Calculated properties

[PBEsol] Ga2BN2Sb in Cm: mean distance from the B site to its 3 nearest neighbours = 1.552 Å